First-principles data

HSE06 run on (0001)-oriented trigonal Ba1 O8 V2 Zr1 surface in P-3m1, trigonal, terminated by half a layer of Ba, with O beneath, from the bulk band edges finished: E_vac − E_CBM = 2.04 eV
r2SCAN with HSE06 band edges run on trigonal O4 Rb2 Tb1 Y1 in P-3m1, trigonal, Mg dopant on an Y site (Mg_Y) finished: E_ZPL (electron capture, initial charge 0) = 3.96 eV, reorganisation energy λ for electron capture by a centre of charge 0 = 1.19 eV, average phonon energy ⟨ħω⟩ for electron trapping at a defect of charge 0 = 46 meV, lower limit of the Huang-Rhys parameter for electron capture at q = 0 = 26.1, classical electron capture barrier ΔE_b (initial charge 0) = 1.61 eV, PL peak position for radiative electron capture by the 0 charge state = 2.77 eV
HSE06 run on Sc1.5Gd0.5O3 in Ia-3, random alloy finished: computed VBM–CBM gap = 5.65 eV
HSE06 run on monoclinic zirconium dioxide in P2_1/c, monoclinic, Mg dopant on a Zr site (Mg_Zr) (remark: the host may rearrange around Mg_Zr(+2)) finished: total magnetic moment in charge state +2 = 2 Bohr magnetons
r2SCAN with HSE06 band edges run on zinc(II) selenide, Se-on-Zn antisite defect (Se_Zn) finished: unpaired electron number in the q = +2 state = 0.00, unpaired electron number in the q = +1 state = 1, unpaired electron number in the q = 0 state = 0.00, unpaired electron number in the q = -1 state = 1, unpaired electron number in the q = -2 state = 0.00
r2SCAN with HSE06 band edges run on orthorhombic Lu1 Mo1 Na2 O8 P1 in Ibca, orthorhombic, Mg dopant on a Na site (Mg_Na) (remark: further charges may be stable) finished: ZPL energy for hole capture by the 0 charge state = 3.47 eV, E_rel (h⁺ capture at q = 0) = 1.57 eV, average phonon energy for hole capture in charge state 0 = 62 meV, crossing-point barrier for nonradiative multiphonon hole capture by the center in charge state 0 = 0.57 eV, free-to-bound emission peak (radiative hole capture, initial q = 0) = 1.89 eV, 300 K emission peak width (FWHM) for capture of a VBM hole by the 0 charge state = 0.81 eV
HSE06 run on (10-10)-oriented hexagonal Al1 Fe1 La3 S7 surface in P6_3, hexagonal, terminated by half a layer of Fe, with S beneath, from the bulk band edges finished: E_vac − E_CBM = 3.00 eV
r2SCAN run on (110)-oriented tetragonal Ca7 Ni4 Sn13 surface in P4/m, tetragonal, terminated by half a layer of Ca3Sn, with Sn beneath finished: electron work function = 3.20 eV
HSE06 run on monoclinic hafnia, Sr dopant on a Hf site next to a Ti dopant on a Hf site (Sr_Hf–Ti_Hf) (remark: the host may rearrange around Sr_Hf–Ti_Hf(+1); a lower state of Sr_Hf–Ti_Hf(+1) may be missing; the host may rearrange around Sr_Hf(+2)) finished: association energy (positive if bound) for Fermi level at the host's own trapped hole's level = 0.26 eV
HSE06 run on (001)-oriented triclinic O8 Se1 Te3 surface in P-1, triclinic, O-terminated, with Se beneath, from the bulk band edges finished: VBM depth below vacuum = 6.76 eV
r2SCAN run on Y3RuSi3 in C2/m, neutral Ru vacancy, Ru-rich finished: unrelaxed E_form = 2.76 eV
r2SCAN+U run on (01-1)-oriented triclinic Ca1 Ni1 O8 P2 Sr1 surface in P-1, triclinic, terminated by 2 O, with O beneath finished: specific surface energy = 0.49 J m-2
r2SCAN with HSE06 band edges run on alpha-potassium hydrogen difluoride, Cl dopant on a F site (Cl_F) (remark: further charges may be stable) finished: full width at half maximum of the emission band at 300 K for electron capture at charge +2 = 1.47 eV
r2SCAN run on (111)-oriented triclinic Ba2 O10 P2 U1 surface in P-1, triclinic, terminated by 2 O, with 4 O beneath finished: computed energy gap at the surface = 1.88 eV
HSE06 run on alpha-quartz silicon dioxide in P3_221, trigonal, Ga dopant on a Si site next to a Li interstitial defect (Ga_Si–Li_i) (remark: Ga_Si–Li_i can rearrange into a lower defect) finished: total magnetic moment in charge state +1 = 1 Bohr magnetons, total magnetic moment in charge state 0 = 0 Bohr magnetons
HSE06 run on 8H-silicon carbide in P6_3mc, hexagonal, B dopant on a C site (B_C), 2b site (1/3, 2/3, 0.22) finished: (+1/0) defect level above the top of the valence band = 0.15 eV, (+1/0) defect level below the bottom of the conduction band = 2.51 eV, (0/−1) defect level above the top of the valence band = 0.74 eV, (0/−1) defect level below the bottom of the conduction band = 1.92 eV; vs observed: SiC (6H, P63mc): defect level above the valence band 0.73 eV (for B, acceptor, optical ionisation energy); SiC (phase not stated): defect level above the valence band 0.3 eV (for B, acceptor)
r2SCAN run on orthorhombic C4 Ga1 Ti6 in Cmcm, orthorhombic, neutral Ti vacancy (V_Ti), 4c site (0, 0.14, 0.25), under Ti-rich conditions finished: unrelaxed E_form = 4.10 eV
r2SCAN with HSE06 band edges run on Al5As3S3 in Pmm2, C on As's site, site 1c at 0.5 0 0.26 finished: (0/−1) defect level above the top of the valence band = 0.08 eV, (0/−1) defect level below the bottom of the conduction band = 2.23 eV
r2SCAN+rVV10 with HSE06 band edges run on BiGeTe3 in P-31m, F on Te's site, in the growth that favours it most finished: formation energy for E_F in the middle of the band gap = 0.94 eV
r2SCAN+rVV10 with HSE06 band edges run on Cs₂RbGe₂Br₇ in #12, Tm atom occupying a Ge lattice site, chemical potentials set by the host's decomposition products finished: formation energy for E_F in the middle of the band gap = 1.20 eV
r2SCAN run on orthorhombic As1 Co2 La1 N1 in Cmcm, orthorhombic, interchange of one As atom and one Co atom, charge: 0 (remark: ends as another defect, in which an exchanged atom lies far from the site that it was given) finished: close anti-site pair energy = 2.46 eV
r2SCAN with HSE06 band edges run on monoclinic B2 S6 Sr3 in C2/c, monoclinic, Sr vacancy (V_Sr), Wyck. 4e, frac. coords [0, 0.02, 0.25] finished: (−1/−2) defect level above the top of the valence band = 1.21 eV, (−1/−2) defect level below the bottom of the conduction band = 2.09 eV
r2SCAN run on (100)-oriented orthorhombic B4 Er1 Ni1 surface in Pbam, orthorhombic, B-terminated, with B, ErNiB, B, B, ErNiB, B, B, B and B beneath finished: specific surface energy = 3.00 J m-2
r2SCAN+rVV10 run on (10-10)-oriented hexagonal strontium oxychloride surface in P6_3mc, hexagonal, Cl-terminated, with 2 Cl beneath, from the bulk band edges finished: E_vac − E_CBM = 1.37 eV
r2SCAN run on (100)-oriented orthorhombic B3 Co1 W3 surface in Cmcm, orthorhombic, B3 Co1 W3-terminated, with B3 Co1 W3 beneath finished: electron work function = 4.64 eV
r2SCAN run on rhombohedral Al1 As1 Se1 Zn1 in R3m, rhombohedral finished: formation energy per atom = -0.74 eV atom⁻¹
r2SCAN+rVV10 run on CaC8O4F4·4H2O in P21/m finished: interlayer binding energy without relaxation of the isolated layer = 88.7 meV/Å^2, interlayer spacing in the crystal = 6.61 Å, shortest interlayer contact = 1.77 Å
HSE06 run on SrCaZn2F8 in I-4, (101) surface, ending in F over Zn, F, F and SrF, from the bulk band edges finished: E_vac − E_CBM = 2.31 eV
r2SCAN+rVV10 with HSE06 band edges run on α-tin(II) sulfide in Pnma, orthorhombic, Sn vacancy (V_Sn), at the allowed chemical potentials that minimize its formation energy (remark: further charges may be stable) finished: defect formation energy at the valence band maximum (q = -2) = 1.85 eV
r2SCAN run on ordered zinc blende InGaAs2, interstitial W diffusion, doubly positive, unpaired electrons: 2 (remark: The search reached its limit of time before it had tried every likely hop, so a lower path is likelier than usual; If the spin changes on the way, to 4 unpaired electrons, the barrier in HSE06 could be as low as 0.90 eV) finished: E_mig within the (0 0 1) plane = 1.10 eV, upper-bound migration barrier for 3D percolation = 1.44 eV
r2SCAN run on (100)-oriented cubic Rh1 Sc1 Zn4 surface in F-43m, cubic, terminated by 2 Zn, with Sc beneath finished: electron work function = 4.63 eV
RPA+ on HSE06's orbitals run on cadmium telluride, interstitial K diffusion, singly positive (remark: this method missed its lab check) finished: 3D migration barrier = 0.95 eV